Q: What does r2SCAN meta-GGA give for V at the coincidence interface of Ru(0001) with β-Si$_3$N$_4$(0001) (one solute atom per 1.58 nm², matched at 25:3 surface cells, rotated by 30°, Si3N4 strained by 2.6% and 2.6%) (remark: not checked against measurements; an idealized interface, with no sites tried inside the Si3N4; the fracture surfaces are metastable)?
A: The ΔE$_{seg}$ (free surface) for a solute moving from a bulk Ru substitutional site onto the Ru fracture surface, negative if bound is -0.59 eV.

Task: estimate the r2SCAN meta-GGA result for Al at the coincidence interface of Ru(0001) with Ti(0001) (one solute atom per 1.01 nm², matched at 16:13 surface cells, rotated by 13.9°, Ti strained by 2.2% and 2.2%) (remark: not checked against measurements; an idealized interface, with no sites tried inside the Ti; the conductor would break within itself first).
Answer: ΔE$_{seg}$ (free surface) for a solute moving from a bulk Ru substitutional site onto the Ru fracture surface, negative if bound -1.08 eV

Q: What does r2SCAN meta-GGA give for chlorine at the coincidence-lattice interface between Ru(0001) and the Ta-terminated (0001) face of WC-type TaN (one solute atom per 1.01 nm², matched at 16:13 surface cells, rotated by 13.9°, TaN strained by 2.2% and 2.2%) (remark: not checked against measurements; an idealized interface, with no sites tried inside the TaN; the host has moments that may be an artifact; the conductor would break within itself first)?
A: The ΔE$_{seg}$ (free surface) for a solute moving from a bulk Ru substitutional site onto the Ru fracture surface, negative if bound is -6.40 eV.

Task: estimate the r2SCAN meta-GGA result for Ge in hcp Ru at the symmetric tilt grain boundary with boundary plane (10-13) and rotation axis [1-210] (one solute atom per 0.67 nm²) (remark: not checked against measurements; the host has moments that may be an artifact).
Answer: ΔE$_{seg}$,FS from substitutional bulk Ru, solute in as-cleaved position, negative if bound -2.19 eV